Calculated properties

* 4H-silicon carbide [P6_3mc], Au substituting for Si, most stable geometry for each charge state: HSE06 (remark: not checked against measurements) lowest diagonal component of the elastic dipole tensor in its principal axes, for charge state -1 and a Fermi level at the valence band edge (positive if it swells the crystal) 8.9 eV, middle of the three eigenvalues of the elastic dipole P, charge state q = -1, Fermi level pinned at the VBM, P > 0 for expansion 8.9 eV, maximum principal elastic dipole, charge -1, E_F − E_VBM = 0 (positive for expansion) 22.6 eV
* monoclinic HfO2 [P21/c], C on O's site next to Mg on Hf's site, in its lowest form at each charge: HSE06 (remark: not checked against measurements) lowest diagonal component of the elastic dipole tensor in its principal axes, for charge state +2 and a Fermi level at the valence band edge (positive if it swells the crystal) -0.7 eV, middle of the three eigenvalues of the elastic dipole P, charge state q = +2, Fermi level pinned at the VBM, P > 0 for expansion 3.1 eV, maximum principal elastic dipole, charge +2, E_F − E_VBM = 0 (positive for expansion) 5.8 eV
* fluorite calcium fluoride, complex formed by Cl substituting for F and a F monovacancy, in the most stable geometry along its diffusion pathway: PBEsol (remark: not checked against measurements) lowest diagonal component of the elastic dipole tensor in its principal axes, for charge state +1 and a Fermi level at the valence band edge (positive if it swells the crystal) 5.8 eV, middle of the three eigenvalues of the elastic dipole P, charge state q = +1, Fermi level pinned at the VBM, P > 0 for expansion 6.1 eV, maximum principal elastic dipole, charge +1, E_F − E_VBM = 0 (positive for expansion) 12.9 eV
* w-aluminum nitride, complex formed by H in an interstitial position and a N interstitial, most stable geometry for each charge state: r²SCAN (remark: not checked against measurements) lowest principal value of the force dipole tensor at defect charge q = 0 (positive when it dilates the crystal) 10.4 eV, intermediate principal elastic dipole component, charge 0 (sign convention: positive = expansive) 16.4 eV, highest principal component of the elastic dipole tensor, P_max (charge state 0, positive for expansion of the host) 19.7 eV
* BN (boron nitride) [F-43m], boron–nitrogen divacancy, most stable geometry for each charge state: HSE06 (remark: not checked against measurements) lowest principal value of the force dipole tensor at defect charge q = 0 (positive when it dilates the crystal) -2.2 eV, intermediate principal elastic dipole component, charge 0 (sign convention: positive = expansive) 15.5 eV, highest principal component of the elastic dipole tensor, P_max (charge state 0, positive for expansion of the host) 15.5 eV
* alpha-quartz silica [P3_221], complex formed by P substituting for Si and an O interstitial, most stable geometry for each charge state: r²SCAN (remark: the supercell may bias an open shell's anisotropy; not checked against measurements) lowest principal value of the force dipole tensor at defect charge q = 0 (positive when it dilates the crystal) 0.3 eV, intermediate principal elastic dipole component, charge 0 (sign convention: positive = expansive) 1.5 eV, highest principal component of the elastic dipole tensor, P_max (charge state 0, positive for expansion of the host) 3.1 eV
* rutile tin dioxide [P4_2/mnm], complex formed by Al substituting for Sn and F substituting for O, most stable geometry for each charge state: HSE06 (remark: the supercell may bias an open shell's anisotropy; not checked against measurements) lowest diagonal component of the elastic dipole tensor in its principal axes, for charge state +1 and a Fermi level at the valence band edge (positive if it swells the crystal) -16.7 eV, middle of the three eigenvalues of the elastic dipole P, charge state q = +1, Fermi level pinned at the VBM, P > 0 for expansion -10.4 eV, maximum principal elastic dipole, charge +1, E_F − E_VBM = 0 (positive for expansion) 2.6 eV
* diamond cubic silicon, Sn-vacancy complex, most stable geometry for each charge state: r²SCAN lowest diagonal component of the elastic dipole tensor in its principal axes, for charge state +1 and a Fermi level at the valence band edge (positive if it swells the crystal) -15.3 eV, middle of the three eigenvalues of the elastic dipole P, charge state q = +1, Fermi level pinned at the VBM, P > 0 for expansion -3.7 eV, maximum principal elastic dipole, charge +1, E_F − E_VBM = 0 (positive for expansion) 1.7 eV
* β-Si3N4 [P63/m], P on Si's site next to a vacancy of N, in its lowest form at each charge: r²SCAN (remark: not checked against measurements) lowest diagonal component of the elastic dipole tensor in its principal axes, for charge state +2 and a Fermi level at the valence band edge (positive if it swells the crystal) -12.6 eV, middle of the three eigenvalues of the elastic dipole P, charge state q = +2, Fermi level pinned at the VBM, P > 0 for expansion -4.8 eV, maximum principal elastic dipole, charge +2, E_F − E_VBM = 0 (positive for expansion) 8.5 eV
* c-indium oxide, F in an interstitial position, most stable geometry for each charge state: HSE06 (remark: not checked against measurements) lowest diagonal component of the elastic dipole tensor in its principal axes, for charge state -1 and a Fermi level at the valence band edge (positive if it swells the crystal) 4.5 eV, middle of the three eigenvalues of the elastic dipole P, charge state q = -1, Fermi level pinned at the VBM, P > 0 for expansion 8.7 eV, maximum principal elastic dipole, charge -1, E_F − E_VBM = 0 (positive for expansion) 8.7 eV
* monoclinic gallium oxide, Hg substituting for Ga, most stable geometry for each charge state: HSE06 (remark: the supercell may bias an open shell's anisotropy; not checked against measurements) lowest principal value of the force dipole tensor at defect charge q = 0 (positive when it dilates the crystal) 10.2 eV, intermediate principal elastic dipole component, charge 0 (sign convention: positive = expansive) 11.4 eV, highest principal component of the elastic dipole tensor, P_max (charge state 0, positive for expansion of the host) 17.6 eV
* θ-tantalum nitride, complex formed by F substituting for N and a N monovacancy, in the most stable geometry along its diffusion pathway: PBEsol (remark: a rival form or path lies close; a doubtful electronic state; not checked against measurements) lowest eigenvalue of the elastic dipole tensor (positive for lattice expansion) 0.7 eV, middle principal value of the elastic dipole tensor P_ij (positive = expands the crystal) 6.7 eV, largest principal value of the elastic dipole tensor (positive for lattice expansion) 13.0 eV
* corundum (alumina), Ir substituting for Al, most stable geometry for each charge state: r²SCAN (remark: the supercell may bias an open shell's anisotropy; not checked against measurements) lowest diagonal component of the elastic dipole tensor in its principal axes, for charge state +1 and a Fermi level at the valence band edge (positive if it swells the crystal) 8.7 eV, middle of the three eigenvalues of the elastic dipole P, charge state q = +1, Fermi level pinned at the VBM, P > 0 for expansion 8.7 eV, maximum principal elastic dipole, charge +1, E_F − E_VBM = 0 (positive for expansion) 15.8 eV
* diamond (carbon), W in an interstitial position, in the most stable geometry along its diffusion pathway: r²SCAN (remark: a rival form or path lies close; this method missed its lab check) lowest principal value of the force dipole tensor at defect charge q = 0 (positive when it dilates the crystal) 42.7 eV, intermediate principal elastic dipole component, charge 0 (sign convention: positive = expansive) 58.2 eV, highest principal component of the elastic dipole tensor, P_max (charge state 0, positive for expansion of the host) 104.1 eV
* InGaZnO4 (IGZO) [P2/m], complex formed by Sn substituting for In and a Ga monovacancy, ordered cation distribution, stable (not metastable) configuration for each charge state: HSE06 (remark: not checked against measurements) lowest diagonal component of the elastic dipole tensor in its principal axes, for charge state -2 and a Fermi level at the valence band edge (positive if it swells the crystal) -0.6 eV, middle of the three eigenvalues of the elastic dipole P, charge state q = -2, Fermi level pinned at the VBM, P > 0 for expansion 5.0 eV, maximum principal elastic dipole, charge -2, E_F − E_VBM = 0 (positive for expansion) 10.1 eV
* zircon-type ZrSiO4, Y substituting for Zr, most stable geometry for each charge state: HSEsol (remark: the supercell may bias an open shell's anisotropy; not checked against measurements) lowest diagonal component of the elastic dipole tensor in its principal axes, for charge state +1 and a Fermi level at the valence band edge (positive if it swells the crystal) 12.3 eV, middle of the three eigenvalues of the elastic dipole P, charge state q = +1, Fermi level pinned at the VBM, P > 0 for expansion 13.1 eV, maximum principal elastic dipole, charge +1, E_F − E_VBM = 0 (positive for expansion) 18.1 eV